DFT results

| Compound | Case | Method | Remark | Result |
|---|---|---|---|---|
| one K atom on a free-standing trigonal-prismatic (1H) NbS2 monolayer missing one S atom from its upper face | saddle-point geometry for through-sheet diffusion | rev-vdW-DF2 | - | h above the central plane of the sheet -0.63 angstrom; electrons lost by K according to Bader charge analysis 0.70 e; atomic moment of potassium by Hirshfeld analysis 0.00 Bohr magnetons; total magnetic moment 0 Bohr magnetons; shortest K–S interatomic distance 2.68 angstrom; shortest K–Nb interatomic distance 3.07 angstrom |
| one Nb atom on a free-standing trigonal-prismatic (1H) NbS2 monolayer missing one S atom from its upper face | as adsorbed, bottom-side approach | rev-vdW-DF2 | the same calculation in r2SCAN+rVV10 missed its lab check | h above the central plane of the sheet -2.29 angstrom |
| one Pd atom on a free-standing trigonal-prismatic (1H) WSe2 monolayer missing one Se atom from its upper face | relaxed adsorption geometry, approach from above | r²SCAN+rVV10 | this method missed its lab check | h above the central plane of the sheet 1.86 angstrom |
| Pb/h-BN free-standing monolayer with a pentagon-heptagon grain boundary, tilt angle 21.8°, homoelemental B-B bonds (one Pb atom) | saddle-point geometry for through-sheet diffusion | r²SCAN+rVV10 | - | h above the central plane of the sheet 0.18 angstrom; electrons lost by Pb according to Bader charge analysis 0.30 e; atomic moment of lead by Hirshfeld analysis 0.00 Bohr magnetons; total magnetic moment 0 Bohr magnetons; shortest Pb–N interatomic distance 2.09 angstrom; shortest Pb–B interatomic distance 2.10 angstrom |
| one In atom on a free-standing trigonal-prismatic (1H) MoS2 monolayer missing two adjacent S atoms from its upper face | relaxed adsorption geometry, approach from above | r²SCAN+rVV10 | this method missed its lab check | h above the central plane of the sheet 2.90 angstrom |
| single V atom on freestanding 1T-SnS2 monolayer with one S vacancy in the top S layer | at the site with the largest binding energy | r²SCAN+rVV10 | - | h above the central plane of the sheet -0.06 angstrom; electrons lost by V according to Bader charge analysis 1.37 e; atomic moment of vanadium by Hirshfeld analysis 2.32 Bohr magnetons; total magnetic moment 3 Bohr magnetons; shortest V–S interatomic distance 2.42 angstrom; shortest V–Sn interatomic distance 3.03 angstrom |
| Na adatom on a free-standing InSe monolayer containing a single top-layer Se vacancy | as adsorbed, bottom-side approach | r²SCAN+rVV10 | this method missed its lab check | h above the central plane of the sheet -4.45 angstrom |
| single Sc atom on freestanding 1T-ZrS2 monolayer with one S vacancy in the top S layer | as adsorbed, bottom-side approach | r²SCAN+rVV10 | this method missed its lab check | h above the central plane of the sheet -2.47 angstrom |
| single Bi atom on freestanding 1T-ZrS2 monolayer with one S vacancy in the top S layer | relaxed adsorption geometry, approach from above | r²SCAN+rVV10 | this method missed its lab check | h above the central plane of the sheet 2.16 angstrom |
| single Ga atom on freestanding 1T-HfSe2 monolayer with one Se vacancy in the top Se layer | saddle-point geometry for through-sheet diffusion | r²SCAN+rVV10 | - | h above the central plane of the sheet -1.87 angstrom; electrons lost by Ga according to Bader charge analysis 0.05 e; shortest Ga–Se interatomic distance 2.44 angstrom; shortest Ga–Hf interatomic distance 2.66 angstrom; ΔE_def(sheet) 1.80 eV |
| one Al atom on free-standing monolayer 1H-WS2 with a vacancy of one W and three of its S neighbours (cut from the upper face) | where it lands from below | r²SCAN+rVV10 | this method missed its lab check | h above the central plane of the sheet -2.14 angstrom |
| one Al atom on a free-standing trigonal-prismatic (1H) MoS2 monolayer missing one S atom from its upper face | saddle-point geometry for through-sheet diffusion | r²SCAN+rVV10 | - | h above the central plane of the sheet 0.16 angstrom; electrons lost by Al according to Bader charge analysis 2.19 e; atomic moment of aluminum by Hirshfeld analysis 0.01 Bohr magnetons; total magnetic moment 1 Bohr magnetons; shortest Al–S interatomic distance 2.18 angstrom; shortest Al–Mo interatomic distance 2.38 angstrom |
| single W atom on freestanding 1T-PtSe2 monolayer with one Se vacancy in the top Se layer | as adsorbed, bottom-side approach | r²SCAN+rVV10 | this method missed its lab check | h above the central plane of the sheet -1.97 angstrom |
| one Zr atom on free-standing monolayer 1H-MoS2 with one S vacancy in the upper face | where it lands from below | r²SCAN+rVV10 | this method missed its lab check | h above the central plane of the sheet -3.14 angstrom |
| one Ni atom on a free-standing trigonal-prismatic (1H) TaS2 monolayer missing one S atom from its upper face | as adsorbed, bottom-side approach | rev-vdW-DF2 | the same calculation in r2SCAN+rVV10 missed its lab check | h above the central plane of the sheet -1.74 angstrom |
| one Bi atom on free-standing monolayer 1H-MoS2 with a vacancy of one Mo and three of its S neighbours (cut from the upper face) | at the transition state for passing through | r²SCAN+rVV10 | - | h above the central plane of the sheet -1.08 angstrom; electrons lost by Bi according to Bader charge analysis 0.69 e; atomic moment of bismuth by Hirshfeld analysis 0.10 Bohr magnetons; total magnetic moment 1 Bohr magnetons; shortest Bi–S interatomic distance 2.54 angstrom; shortest Bi–Mo interatomic distance 2.80 angstrom |
| one Al atom on a free-standing trigonal-prismatic (1H) TaS2 monolayer missing one S atom from its upper face | as adsorbed, bottom-side approach | rev-vdW-DF2 | the same calculation in r2SCAN+rVV10 missed its lab check | h above the central plane of the sheet -3.17 angstrom |
| one K atom on free-standing monolayer 1H-MoS2 with two neighbouring S vacancies in the upper face | where it lands from below | r²SCAN+rVV10 | this method missed its lab check | h above the central plane of the sheet -4.05 angstrom |
| one Ir atom on free-standing monolayer 1H-WS2 with O in place of one S of the upper face | at the transition state for passing through | r²SCAN+rVV10 | - | h above the central plane of the sheet -0.12 angstrom; electrons lost by Ir according to Bader charge analysis 0.00 e; atomic moment of iridium by Hirshfeld analysis 0.10 Bohr magnetons; total magnetic moment 1 Bohr magnetons; shortest Ir–S interatomic distance 2.25 angstrom; shortest Ir–W interatomic distance 2.38 angstrom |
| one K atom on free-standing monolayer GaSe with one Se vacancy in the upper face | where it lands from above | r²SCAN+rVV10 | this method missed its lab check | h above the central plane of the sheet 4.26 angstrom |
| one Ti atom on a free-standing trigonal-prismatic (1H) MoSe2 monolayer missing one Se atom from its upper face | saddle-point geometry for through-sheet diffusion | r²SCAN+rVV10 | - | h above the central plane of the sheet -0.56 angstrom; electrons lost by Ti according to Bader charge analysis 1.28 e; atomic moment of titanium by Hirshfeld analysis 0.03 Bohr magnetons; total magnetic moment 0 Bohr magnetons; shortest Ti–Se interatomic distance 2.37 angstrom; shortest Ti–Mo interatomic distance 2.38 angstrom |
| single Nb atom on defective monolayer h-BN (free-standing, single N vacancy) | saddle-point geometry for through-sheet diffusion | r²SCAN+rVV10 | - | h above the central plane of the sheet 0.44 angstrom; electrons lost by Nb according to Bader charge analysis 1.31 e; atomic moment of niobium by Hirshfeld analysis 0.96 Bohr magnetons; total magnetic moment 2 Bohr magnetons; shortest Nb–B interatomic distance 1.99 angstrom; shortest Nb–N interatomic distance 2.00 angstrom |
| one Au atom on substrate-free monolayer 1H-MoTe2 with an isolated O_Te point defect in the top Te sublayer | saddle-point geometry for through-sheet diffusion | r²SCAN+rVV10 | - | h above the central plane of the sheet 2.29 angstrom; electrons lost by Au according to Bader charge analysis -0.26 e; atomic moment of gold by Hirshfeld analysis 0.00 Bohr magnetons; total magnetic moment 1 Bohr magnetons; shortest Au–Te interatomic distance 2.55 angstrom; shortest Au–Mo interatomic distance 2.64 angstrom |
| one Ti atom on free-standing monolayer 1H-MoTe2 with O in place of one Te of the upper face | at its deepest site | r²SCAN+rVV10 | - | h above the central plane of the sheet -0.05 angstrom; electrons lost by Ti according to Bader charge analysis 1.49 e; atomic moment of titanium by Hirshfeld analysis 0.00 Bohr magnetons; total magnetic moment 0 Bohr magnetons; shortest Ti–O interatomic distance 1.89 angstrom; shortest Ti–Mo interatomic distance 2.55 angstrom |